Computed values

Calculations on Pd2Cd5Au in Cmmm with TM (remark: doubtful: the cell and its end members may not have kept one structure) yield an energy of mixing from PdAu3 and PdCd3 in the I4/mmm structure of -41.36 meV/atom.